rock-salt FNa | LAK | bulk elastic modulus 64 GPa; vs measured: bulk modulus 48.2 GPa (single crystal, 300 K, from measured single-crystal elastic constants)